Calculations on the hafnium–hafnium complex (Hf_Si–Hf_Si) in β-trisilicon tetranitride (charge -1, spin 1/2, about C1 symmetry, nucleus: Si with 4 N at 1.64 to 1.74 Å, 3.1 Å from the atom with the most spin) with HSE06 (remark: the isotropic part lacks core polarization) yield a Fermi-contact hyperfine coupling a for silicon-29 of -62.3 MHz and an anisotropic ²⁹Si hyperfine constant b (A∥ = a + 2b) of -3.19 MHz.
Calculations on Mn on Ga's site next to O on N's site in wurtzite GaN (P63mc) (charge 0, spin 5/2, about Cs symmetry, nucleus: Ga with 4 N at 1.90 to 1.96 Å, 3.19 Å from the atom with the most spin, mean of 2 alike) with r2SCAN on HSE06 geometries (remark: the isotropic part lacks core polarization; in a test radical the isotropic part was over 25% off the all-electron value) yield a gallium-69 contact hyperfine constant of 11.6 MHz and a ⁶⁹Ga anisotropic hyperfine parameter b (A∥ = a + 2b) of 0.63 MHz.